DFT results

(10-10)-oriented 6H-zinc monosulfide surface (P63mc), t_film = 4.4 Å / HSE06@PBE / VBM depth below vacuum 5.71 eV; vs expt.: ZnS (phase not stated): ionisation energy 7.5 eV (photothreshold)
Nb2CN (Imm2), (100) surface, 7.5 Å film / GGA-PBE / theoretical VBM–CBM gap 0.00 eV
(010)-oriented ZrTiSi4 surface (Amm2), t_film = 3.6 Å / GGA-PBEsol / surface energy σ 2.23 J/m²
Hf4Se3STe4, sheet / GGA-PBE (remark: doubtful: the cell and its end members may not have kept one structure) / ΔE_mix vs. isostructural 2D HfSeTe and 2D HfSTe -1.133 meV/atom